Calculated properties

CuPt-ordered GaP$_{0.5}$As$_{0.5}$ (No. 160) | GFN1-xTB (tight binding) | energy relative to the P-4m2 order: 3.199 meV/atom